Within r2SCAN+rVV10, the Ni adatom adsorbed above the outer S atomic plane of free-standing monolayer Janus 2H-WSSe (remark: not checked against measurements) is found to have a binding energy of the free neutral atom to the sheet (positive if bound) of 3.06 eV. an Nb atom at an interstitial site inside a suspended 2H-WSe2 monolayer was studied in HSE (remark: the same atoms are lower as another defect; not checked against measurements), where its binding energy of the free neutral atom to the sheet (positive if bound) equals 1.58 eV.